Calculated properties

Within MACE-MPA-0 (machine-learned potential), trigonal SnPAsO6 [P312] is found to have a lowest optical-branch frequency at the BZ center (negative for an imaginary mode) of 32.10 cm^-1. Within r2SCAN+rVV10, monoclinic ordered Sn0.25Ge0.75S [Pm] (under biaxial strain of +1.2% in the (001) plane) is found to have a lowest optical-branch frequency at the BZ center (negative for an imaginary mode) of 46.25 cm^-1. Within HSE06, rhombohedral Sc2B [R-3m] (using the Y2B cell parameters) is found to have a lowest optical-branch frequency at the BZ center (negative for an imaginary mode) of 189.2 cm^-1. hexagonal SrPdSb [P-6m2] (+2% [1-100] uniaxial strain) was studied in rev-vdW-DF2, where its lowest optical-branch frequency at the BZ center (negative for an imaginary mode) equals 85.21 cm^-1.